DFT results

## Cu2MoSe4 (P-42m, tetragonal), 2D sheet, 2-layer slab
rev-vdW-DF2 results
E_vac − E_CBM: 4.5 eV